Simulation summary

crystal, space group, system, method, result
InGeSbTe3, No. 156, same cell size and shape as InGeGaTe3, PBEsol, "D(E) averaged from about 0.2 eV below to about 0.2 eV above EF 0.191 states/eV per atom; ħω_p (directional average) 2.527 eV; basal-plane Drude plasma energy ħω_p 2.676 eV; c-axis Drude plasma frequency 2.198 eV; ρ0λ averaged over transport directions 60.24 10⁻¹⁶ Ω m²; bulk resistivity × MFP, basal plane 52.08 10⁻¹⁶ Ω m²"
Y2NiPtC, No. 123, -, optB86b-vdW, D(E) averaged from about 0.2 eV below to about 0.2 eV above EF 0.465 states/eV per atom